Li2B [Cmcm, No. 63]
functional: r2SCAN, for the best-conducting or the mean polarisation
lowest plasmon resonance energy (max-conductivity or avg. polarization): 7.36 eV

SrMgHg2 [Fm-3m], wavelength: 633, thickness: 10
functional: PBEsol, for the best-conducting or the mean polarisation
lowest plasmon resonance energy (max-conductivity or avg. polarization): 6.87 eV

Sr2Ag2I [R-3m, No. 166]
functional: r2SCAN+rVV10, for the best-conducting or the mean polarisation
lowest plasmon resonance energy (max-conductivity or avg. polarization): 3.32 eV

Cs2Au [Cmcm, No. 63]
functional: r2SCAN, for the best-conducting or the mean polarisation
lowest plasmon resonance energy (max-conductivity or avg. polarization): 1.48 eV

SrNi2Ge2 [I4/mmm, No. 139], wavelength: 532, thickness: 10
functional: PBEsol, for the best-conducting or the mean polarisation
lowest plasmon resonance energy (max-conductivity or avg. polarization): 13.83 eV

LiAuSb [F-43m], wavelength: 633, thickness: 10
functional: PBE, for the best-conducting or the mean polarisation
lowest plasmon resonance energy (max-conductivity or avg. polarization): 2.28 eV

CaMoPt [F-43m, No. 216], wavelength: 633, thickness: 10
functional: PBE, for the best-conducting or the mean polarisation
lowest plasmon resonance energy (max-conductivity or avg. polarization): 3.57 eV

LiInI [P-1], wavelength: 633, thickness: 10
functional: r2SCAN, for the best-conducting or the mean polarisation
lowest plasmon resonance energy (max-conductivity or avg. polarization): 3.78 eV

Mg2Zn3Al [P6_3/mmc, No. 194]
functional: r2SCAN, for the best-conducting or the mean polarisation
lowest plasmon resonance energy (max-conductivity or avg. polarization): 12.82 eV

BaCdC4 [Fmmm, No. 69], wavelength: 450, thickness: 10
functional: PBEsol, for the best-conducting or the mean polarisation
remark: above a zero of ε1 at 3.54 eV that is too damped to count
lowest plasmon resonance energy (max-conductivity or avg. polarization): 6.22 eV

AgIBr [P-1, No. 2], wavelength: 700, thickness: 10
functional: r2SCAN, for the best-conducting or the mean polarisation
lowest plasmon resonance energy (max-conductivity or avg. polarization): 3.10 eV

CaGa [Pm-3m, No. 221]
functional: r2SCAN, for the best-conducting or the mean polarisation
lowest plasmon resonance energy (max-conductivity or avg. polarization): 11.32 eV

In3Sb2Te3 [R-3m, No. 166]
functional: r2SCAN+rVV10, for the best-conducting or the mean polarisation
lowest plasmon resonance energy (max-conductivity or avg. polarization): 15.05 eV

Li5Mg7Au4 [P-43m, No. 215]
functional: r2SCAN, for the best-conducting or the mean polarisation
lowest plasmon resonance energy (max-conductivity or avg. polarization): 2.79 eV

Sc2HfSe4 [P2_1/m, No. 11], wavelength: 633, thickness: 200
functional: r2SCAN+rVV10, for the best-conducting or the mean polarisation
lowest plasmon resonance energy (max-conductivity or avg. polarization): 1.56 eV

Ba3Al2Ge2 [Immm, No. 71]
functional: r2SCAN, for the best-conducting or the mean polarisation
lowest plasmon resonance energy (max-conductivity or avg. polarization): 0.63 eV

CaY2Te3 [Immm], wavelength: 633, thickness: 200
functional: PBEsol, for the best-conducting or the mean polarisation
lowest plasmon resonance energy (max-conductivity or avg. polarization): 1.57 eV

1T-Ta2CS2 [P-3m1]
functional: r2SCAN, for the best-conducting or the mean polarisation
lowest plasmon resonance energy (max-conductivity or avg. polarization): 1.90 eV

Ti2SnC MAX phase [P6_3/mmc, No. 194]
functional: r2SCAN, for the best-conducting or the mean polarisation
lowest plasmon resonance energy (max-conductivity or avg. polarization): 16.18 eV

SrPdH3 [Pm-3m]
functional: r2SCAN, for the best-conducting or the mean polarisation
lowest plasmon resonance energy (max-conductivity or avg. polarization): 2.21 eV

KMg2InP [P4/nmm, No. 129]
functional: r2SCAN+rVV10, for the best-conducting or the mean polarisation
lowest plasmon resonance energy (max-conductivity or avg. polarization): 11.81 eV

Ti2CH2 [P-3m1, No. 164]
functional: r2SCAN+rVV10, for the best-conducting or the mean polarisation
lowest plasmon resonance energy (max-conductivity or avg. polarization): 21.61 eV

YThSb2Te2 [P4mm, No. 99]
functional: r2SCAN+rVV10, for the best-conducting or the mean polarisation
lowest plasmon resonance energy (max-conductivity or avg. polarization): 15.72 eV

AuGaSn [P213]
functional: r2SCAN+rVV10, for the best-conducting or the mean polarisation
lowest plasmon resonance energy (max-conductivity or avg. polarization): 12.16 eV